Computed values

## amorphous InZnO_x (In/Zn = 5/1), O atom (bonded to 4 In; 3.10 Å from the defect) at an O vacancy (charge 0; the missing O was bonded to 3 In; nearest metals In at 1.6 Å, In at 1.9 Å, In at 2.1 Å, In at 3.6 Å and In at 3.6 Å)
HSE06 on r²SCAN geometries results
remark: such values missed their lab check; a learned potential made the glass
C_Q(¹⁷O): 1.48 MHz